{"formula": "(101) Br2Cs2I4Sn surface", "sg": "I4/mmm, tetragonal", "case": "20.5 Å thin film", "xc": "PBE", "electron affinity (EA) [eV]": 5.11}
{"formula": "In2TeS", "sg": "Pmn21", "case": "(100) surface, 8.4 Å film", "xc": "HSE06", "electron affinity (EA) [eV]": 4.40}